First-principles data

selenium-doped GaAlAs2 (P-4m2) with [Se_As] = 1.4×10²¹ cm⁻³ (6.25% of that sublattice), ordered alloy, periodic array of neutral dopants, at the undoped r2SCAN lattice, no spin-orbit coupling by TASK on r²SCAN geometries (remark: not checked against measurements) -> shift of the valence band edge on doping (aligned at the host's cores) -0.132 eV, spectral weight kept by the valence band edge 97 %, share of the valence band edge on Se 2.8 %, shift of the conduction band edge on doping (aligned at the host's cores) -0.133 eV, spectral weight kept by the conduction band edge 98 %, share of the conduction band edge on Se 2.8 %
diamond (carbon), complex of substitutional arsenic and interstitial carbon, charge +2, C1 but nearly Cs symmetry, local vibrational mode: the 3rd highest of 3 found about its light atoms, mostly of atoms other than the defect's C by r²SCAN -> share of the mode's kinetic energy (on a C 1.30 Å from the defect's C) 0.45, share of the mode's kinetic energy (on a nearby C, the higher in share of 2 such) 0.31, share of the mode's kinetic energy (on a nearby C, the lower in share of 2 such) 0.17
RuTi (space group Pm-3m), indium diffusion via vacancies, on Ti's site, paired with a vacancy of Ti by r²SCAN (remark: this method missed its lab check; an upper bound) -> activation energy of diffusion at a fixed vacancy concentration 2.67 eV
tungsten silicide (space group I4/mmm), carbon interstitial migration by r²SCAN (remark: not checked against measurements) -> migration barrier for diffusion in three dimensions (without zero-point energy) 0.95 eV, migration barrier for diffusion in three dimensions (with zero-point energy) 0.89 eV
monoclinic ZrO2 (space group P21/c), Nb on Zr's site next to interstitial H, charge -1, spin 1/2, about C1 symmetry, nucleus: O with 2 Zr at 2.03 to 2.14 Å and 1 Nb at 2.08 Å, 2.08 Å from the atom with the most spin by DD-PBE0 on HSE06 geometries -> isotropic ¹⁷O hyperfine coupling a 4.06 MHz, axial ¹⁷O hyperfine coupling b (A∥ = a + 2b) -3.45 MHz, quadrupole coupling eQVzz/h of ¹⁷O -1.11 MHz, net spin on the atom (in its Voronoi cell) 0.037 electrons
a-Ga-Zn-O (cation ratio Ga:Zn = 1:1), Ga atom (with a share of the trapped electrons; neighbours O at 1.82, 1.87 and 1.99 Å; nearest metal Zn at 2.62 Å; 1.5 Å from the defect) at an O vacancy with one H 2.2 Å away (charge -1; as H on metal; the missing O was bonded to 1 Ga and 3 Zn; the metals nearest to the vacant site are Ga at 1.5 Å, Zn at 1.7 Å, Zn at 1.8 Å, Zn at 2.0 Å and Ga at 3.3 Å) by HSE06 ΔSCF on r²SCAN geometries (remark: not checked against measurements; a learned potential made the glass; metals trap two of the electrons; without the cell's charged background, about 0.2 eV higher per unit of positive charge) -> core-level Ga 2p binding-energy shift (relative to its element's mean in the defect-free film) -0.56 eV
polar orthorhombic (Pca21) ZrO2 with Nd on 6.25% of the cation sites and compensating vacancies on 1.56% of the O sites, (111) film at 0% biaxial strain, one quasi-random Zr30Nd2O63 cell, uniform polarization reversal through the tetragonal structure by r²SCAN+rVV10 (remark: this method missed its lab check; real films switch at far lower fields) -> intrinsic coercive field from the path's steepest slope (forward) 7.1 MV/cm, intrinsic coercive field from the path's steepest slope (backward) 11.2 MV/cm
gas-phase ion-pair formation e⁻ + ZnCl2(SMe2) → ZnCl(SMe2)⁺ + Cl⁻ + e⁻ by CCSD(T)//ωB97X-D3(BJ) (remark: not checked against measurements) -> thermochemical threshold energy at 0 K 7.04 eV
GeH4 on Si(111) terminated by one CH3 group per surface Si atom, coverage 0.87 per nm², intact by rev-vdW-DF2//r²SCAN+rVV10 (remark: not checked against measurements) -> adsorption energy (negative if bound) -0.14 eV
scission of surface-bound Hf(HBr)(NH)Br3 into surface-bound Hf(NH)Br3 and HBr on the Hf/N termination of HfN(100) by r²SCAN+rVV10//rev-vdW-DF2 (remark: the same calculation in rev-vdW-DF2 missed its lab check; freeing the products takes more than this barrier; only an estimate, as no saddle converged; a reactant or product has no intact minimum) -> activation barrier from the adsorbed reactant 0.32 eV
shorted Hf0.5Zr0.5O2-based FeCAP (Pca21 phase, (111) orientation) with Pt(111) electrodes, 6 cation planes thick, ordered alloy, fcc Pt strained to fit the film, abrupt single-domain model, polarization counted from cubic fluorite, with 1 O removed for each outermost cation at its top interface, polarized away from the top interface by TASK on r²SCAN+rVV10 geometries (remark: not checked against measurements) -> out-of-plane electric field in the film (negative if it opposes the polarization) 6.2 MV/cm
α-Ga2O3 (R-3c) with a 6.25% Hf fraction on the Ga sublattice (2.6×10²¹ cm⁻³), periodic array of neutral dopants, at the undoped r2SCAN lattice, no spin-orbit coupling by r²SCAN (remark: not checked against measurements) -> number of free electrons per dopant 1
loss of one H atom from adsorbed CH3CH(CH2)NH2 to the surface, forming CH2CH(CH2)NH2* and H*, on Al-terminated NiAl(100) by harmonic transition-state theory on r²SCAN+rVV10//rev-vdW-DF2 (remark: the same calculation in rev-vdW-DF2 missed its lab check on barriers) -> log10 of the forward rate constant in s⁻¹ (200 °C) -1.4, log10 of the forward rate constant in s⁻¹ (300 °C) 1.0, log10 of the forward rate constant in s⁻¹ (400 °C) 2.6, log10 of the backward rate constant in s⁻¹ (300 °C, per site at unit coverages) -3.3
hydroxyl-covered monoclinic HfO2(-111) with OH densities of 2.3 nm⁻² (terminal) and 2.3 nm⁻² (bridging), O atom (in C12H27HfO3; bonded to C and Hf) of the adsorbed product of the step O-H* + Hf(OtBu)4 → O-Hf(OtBu)3* + tBuOH, coverage 0.76 per nm² by HSE06 ΔSCF on r²SCAN+rVV10 geometries (remark: not checked against measurements; the product may have lower forms) -> core-level O 1s binding-energy shift (relative to O bonded to C and Hf in gaseous Hf(OtBu)4) -0.06 eV
alpha-Al2O3 (space group R-3c), N on O's site next to Zr on Al's site, charge +1, spin 1/2, about C1 symmetry, nucleus: N with 3 Al at 1.91 to 2.05 Å and 1 Zr at 2.18 Å, part of the defect and with the most spin by PBEsol on HSE06 geometries -> isotropic ¹⁴N hyperfine coupling a 17.8 MHz, axial ¹⁴N hyperfine coupling b (A∥ = a + 2b) 33.6 MHz, quadrupole coupling eQVzz/h of ¹⁴N 5.25 MHz, net spin on the atom (in its Voronoi cell) 0.727 electrons
amorphous In-Ga-Zn-O (In:Ga:Zn = 3:1:1), O atom (bonded to 2 In and 1 Zn; 2.91 Å from the defect) at an O vacancy (charge +2; the missing O was bonded to 3 In and 1 Zn; nearest metals In at 2.2 Å, In at 2.4 Å, Zn at 2.7 Å, In at 2.7 Å and Zn at 2.9 Å) by LAK on r²SCAN geometries (remark: such values missed their lab check; a learned potential made the glass) -> quadrupole coupling C_Q of ¹⁷O 5.14 MHz
interfacial Mn at coincident Ir(111)/TiN(001), one solute atom per 1.02 nm², matched at 16:11 surface cells, rotated by 4.3°, TiN strained by 3.6% and 0.3% by r²SCAN (remark: not checked against measurements; an idealized interface, with no sites tried inside the TiN) -> free-surface segregation energy from a substitutional site in bulk Ir (negative if bound) (solute on the TiN fracture surface) 2.77 eV
ReCl5 + (CH3)3CNH2 → Re((CH3)3CNH)Cl4 + HCl (protonolysis, gas phase) by PW6B95-D3(BJ)//ωB97X-D3(BJ) (ωB97X-V for some structures) (remark: the same calculation in ωB97M-V missed its lab check on activation energies; strong spin-orbit coupling is left out) -> activation enthalpy at 298 K (from separated reactants, triplet path) 5.0 kJ/mol
gas-phase dissociative ionization e⁻ + Y(NH2)(NMe2)2 → Y(NH2)(NMe2) + NMe2⁺ (rearranged) + 2 e⁻ by ωB97M-V//ωB97X-D3(BJ) (remark: not checked against measurements) -> thermochemical threshold energy at 0 K 9.37 eV
a-In-Ga-O (cation ratio In:Ga = 1:2), O atom (bonded to 3 Ga; 3.97 Å from the defect) at interstitial H (charge -1; as a hydroxyl; nearest metals Ga at 2.3 Å, Ga at 2.5 Å, Ga at 2.5 Å, Ga at 2.6 Å and In at 3.0 Å) by LAK on r²SCAN geometries (remark: such values missed their lab check; a learned potential made the glass; metals trap two of the electrons, and in HSE06 such forms are almost never as stable as charge +1; includes a lasting rearrangement of the glass) -> quadrupole coupling C_Q of ¹⁷O 4.05 MHz
ZnTe (space group F-43m), Br on Te's site by r²SCAN+rVV10 -> Bader charge of the Br atom (defect charge +1) -0.60 e, Bader charge of the Br atom (defect charge -1) -0.61 e
titanium(III) nitride (space group Fm-3m), freestanding [110]-oriented nanowire, 1.58 nm in diameter,, 62 atoms per repeat, as Ti31N31 by PBEsol on rescaled r²SCAN geometries -> density of states at the Fermi level 0.318 states/(eV atom)
gallium mononitride, complex of tin substituting for gallium and zinc substituting for gallium, charge 0 by r²SCAN (remark: such values missed their lab check) -> initial-state N 1s binding-energy shift from the perfect crystal (one atom 1.2 Å from the defect's centre) 0.00 eV, initial-state N 1s binding-energy shift from the perfect crystal (one atom 2.2 Å from the defect's centre) 0.41 eV, initial-state N 1s binding-energy shift from the perfect crystal (mean over 2 atoms 2.5 Å from the defect's centre) -0.47 eV, initial-state N 1s binding-energy shift from the perfect crystal (mean over 2 atoms 3.2 Å from the defect's centre) 0.44 eV, initial-state N 1s binding-energy shift from the perfect crystal (one atom 3.4 Å from the defect's centre) -0.53 eV, initial-state N 1s binding-energy shift from the perfect crystal (one atom 4.6 Å from the defect's centre) 0.22 eV
W(001)/o-Hf0.5Zr0.5O2/W(001) capacitor, W atom (bonded to 8 W at 2.51 to 3.32 Å and 2 Hf at 3.04 to 3.53 Å; 2.0 Å from the defect's centre; in the electrode's outer plane that the polarization points towards) at an O vacancy (2.0 Å into the orthorhombic Hf0.5Zr0.5O2 from the electrode's outer plane that the polarization points towards) in a stack by r²SCAN ΔSCF (remark: atoms' shifts narrowly missed their lab check; one small model of the interface) -> core-level W 4f7/2 binding energy (from the Fermi level, calibrated to one measured line) 30.66 eV, core-level W 4f binding-energy shift (relative to the mean line inside the electrode without the defect) -0.30 eV
a-In-Ga-O (cation ratio In:Ga = 1:1), In atom (bonded to 5 O and 1 H; to 6 O without the defect; 2.01 Å from the defect) at an O vacancy holding one H (charge -1; as H on metal; the missing O was bonded to 3 In and 1 Ga; nearest metals Ga at 1.7 Å, In at 2.0 Å, In at 2.4 Å, In at 2.7 Å and In at 2.9 Å) by r²SCAN (remark: such values missed their lab check, which had only other elements; a learned potential made the glass; the structure isn't a minimum in HSE06; it may ionize in a larger cell; metals trap two of the electrons, and in HSE06 such forms are almost never as stable as charge +1) -> quadrupole coupling C_Q of ¹¹⁵In 114 MHz, field-gradient asymmetry η 0.23
amorphous In-Ga-Zn-O (In:Ga:Zn = 2:1:3), O atom (bonded to 2 Ga and 1 Zn; 3.36 Å from the defect) at interstitial H (charge -1; as a hydroxyl; nearest metals Zn at 2.3 Å, Zn at 2.3 Å, Zn at 2.5 Å, Zn at 2.6 Å and Zn at 2.8 Å) by r²SCAN (remark: not checked against measurements; a learned potential made the glass; metals trap two of the electrons, and in HSE06 such forms are almost never as stable as charge +1; includes a lasting rearrangement of the glass; without the cell's charged background, about 0.2 eV higher per unit of positive charge; with the core hole its sign may differ) -> initial-state O 1s binding-energy shift (relative to its element's mean in the defect-free film) 0.41 eV, initial-state O 1s binding-energy shift (relative to the same atom without the defect) 0.09 eV
TiSi2 (space group Cmcm), dissolved Sc, rich limits set by the pure elements or spontaneous vacancies, ignoring other compounds by RPBE on r²SCAN geometries (remark: the same calculation in r2SCAN missed its lab check; this route is in doubt) -> equilibrium activation energy of diffusion by Ti vacancies, from its most stable site (Ti-rich) 7.19 eV, equilibrium activation energy of diffusion by Ti vacancies, from its most stable site (Si-rich) 5.78 eV
cobalt monosilicide (space group P2_13), freestanding 0.62-nm-thick (110)-oriented thin film, 12 atomic layers, both faces Si-terminated and cut 0.58 Å above the next Co/Si layer, with 3.7 H atoms/nm² adsorbed in an ordered layer on the top face by r²SCAN (remark: magnetic here, unlike the bulk, perhaps spuriously; functionals differ widely on its moments) -> density of states at the Fermi level (per atom of the conductor) 0.140 states/(eV atom)
gas-phase addition of N2H4 onto Mo((CH3)3CN)2(N(CH3)2)2, yielding the adduct Mo((CH3)3CNH)((CH3)3CN)(N(CH3)2)2(NH2NH) by r²SCAN-D4//ωB97X-D3(BJ) (remark: not checked against measurements) -> reaction enthalpy at 298 K 4.5 kJ/mol
bare Ru(0001), band of the bend of SiH bonded to three Ru (2 modes per cell) at the reacting site before the step SiH2* → SiH* + H* (earlier: SiH4 dissociates at its bond to H, then the fragment gives H to the face), 1.0 nm² cell by r²SCAN+rVV10 (remark: not checked against measurements; one H had left the Si atom beforehand, which the equation doesn't show) -> infrared intensity (per cell, field normal to the surface) 0.0 km/mol
COOH on CH2CHCH2-precovered Ir(111) (2.9 CH2CHCH2/nm²), 1.03 nm² cell by rev-vdW-DF2 (remark: this method missed its lab check on clean surfaces) -> formation energy (against H2O(g), CH4(g) and H2(g)) 1.08 eV, change in adsorption energy from the clean surface (positive if weaker) 0.05 eV
TiAlN2 (space group I4_1/amd), diffusion of nitrogen-site osmium via nitrogen vacancies, an ordered alloy by RPBE on r²SCAN geometries (remark: not checked against measurements; activation energies built on it missed their lab check) -> migration barrier (in all three dimensions) 3.24 eV, top of the highest hop in which the guest moves (above the lowest guest-vacancy pair) 1.00 eV